First-principles data

formula & symmetry & theory & minimum optical phonon frequency ω$_{min}$ at the Γ point (imaginary modes negative) [cm-1] \\
\hline
RuIrCo & Imm2, orthorhombic & MACE-MPA-0 (machine-learned potential) & 134.5 \\
CoCuAl$_2$ & Cmmm, orthorhombic & MACE-MPA-0 (machine-learned potential) & 50.97 \\
Ga$_4$AlAs$_5$ & Cm, monoclinic & DFT (PBE) & 67.94 \\
Li$_3$Ga$_2$AlO$_6$ & C2/m, monoclinic & DFT-LDA & 162.9 \\
CoAgAl & P3m1 & DFT (PBE) & 75.56 \\
Li$_4$AgCl$_5$ & I4/mmm, tetragonal & DFT (PBEsol) & 31.99 \\
InCu3O2 & P2 & MACE-MPA-0 (machine-learned potential) & 27.48 \\
FeNiF$_4$ & Cmmm, orthorhombic & DFT (PBEsol) & 52.35 \\
Zn$_3$Si$_2$GeN$_6$ & P31m, trigonal & PET-MAD-S 1.6+D3(BJ) (machine-learned potential) & 151.2 \\
Sc5InN6 & C2/m & DFT (PBE) & 122.9 \\
YScN$_2$ & P4/mmm, tetragonal & DFT (PBE) & -176.1 \\
Ti$_2$TaW$_3$ & P3m1, trigonal & DFT (PBEsol) & 123.1 \\